Calculated properties

[HSE06 ΔSCF on r2SCAN+rVV10 geometries] amorphous Al2O3 with 7.2 OH per nm², C atom (bonded to O and Ru; one of 2 alike) of intact adsorbed RuCpEt(CO)2, coverage 0.90 per nm² (remark: its lab check passed, but had no case like this; one small patch, and a learned potential made the glass; the surface is metastable, as it has a lower form): C 1s XPS binding energy referred to the vacuum level of the surface before adsorption and calibrated to a single measured peak = 293.08 eV
[RPBE ΔSCF on r2SCAN+rVV10 geometries] gaseous dimethylzinc (ZnMe2), C atom (bonded to 3 H and Zn; one of 2 alike), isolated molecule (remark: its lab check passed, but lacked some of these elements): C 1s core-electron binding energy (CEBE) relative to vacuum after calibration to a single measured line = 289.55 eV, E_B(C 1s) − E_B(C 1s of C bonded to 4 H in gas-phase CH₄) = -1.29 eV
[r2SCAN ΔSCF on r2SCAN+rVV10 geometries] pristine RuAl(110), C atom (bonded to 3 H and Ga, and to Ru of the surface; one of 2 alike) of intact adsorbed GaMe3, coverage 1.00 per nm² (remark: its lab check passed, but had no case like this; at best metastable, as a reacted form is lower): Fermi-referenced C 1s XPS binding energy calibrated to a single measured peak = 283.31 eV
[r2SCAN ΔSCF on r2SCAN+rVV10 geometries] α-cristobalite SiO₂ (101) with silanol number α_OH = 4.9 nm⁻² (single silanols), C atom (in C3H7Cl3MoO; bonded to H, O and 2 C) of the adsorbed product of the step O-MoCl4* + iPrOH → O-MoCl3(OiPr)* + HCl (earlier: MoCl5 binds at O-H and loses Cl as HCl), coverage 0.61 per nm² (remark: its lab check passed, but had no case like this; the product may have lower forms): C 1s XPS binding energy referred to the vacuum level of the surface before adsorption and calibrated to a single measured peak = 292.39 eV